{"compound": "Ti5WRu6", "space_group": "Immm", "system": "(001) surface, 12.9 Å film", "method": "PBEsol", "surface formation energy [J m-2]": 2.60}
{"compound": "RbLi2F3", "space_group": "#139", "system": "(100)-oriented surface, t_film = 5.8 Å", "method": "PBEsol", "surface formation energy [J m-2]": 0.42}